DFT results

compound & space group & case & functional & remark & result \\
\hline
elemental silicon & - & substitutional Re, charge +1, spin 1, about Td symmetry, nucleus: Si with 4 Si at 2.35 to 2.37 Å, 3.88 Å from the atom with the most spin, mean of 12 alike & r2SCAN on HSE06 geometries & - & integrated spin magnetization in the atom's Voronoi volume 0.027 electrons \\
4H-carborundum & P6$_3$mc & H–O complex (H$_{i}$–O$_{C}$), 4H polytype, charge 0, spin 1/2, on the quasi-cubic site of C, about C1 symmetry, nucleus: Si with 1 H at 1.74 Å and 3 C at 1.86 to 1.89 Å, with the most spin & PBEsol on HSE06 geometries & this charge is never the stable one & integrated spin magnetization in the atom's Voronoi volume 0.232 electrons \\
monoclinic hafnium(IV) oxide & - & Fe interstitial defect, charge +2, spin 2, about Ci symmetry, nucleus: Hf with 7 O at 2.04 to 2.22 Å, 2.99 Å from the atom with the most spin, mean of 2 alike & HSE06 hybrid DFT & - & integrated spin magnetization in the atom's Voronoi volume -0.001 electrons; integrated d spin density inside the atomic PAW sphere -0.002 electrons \\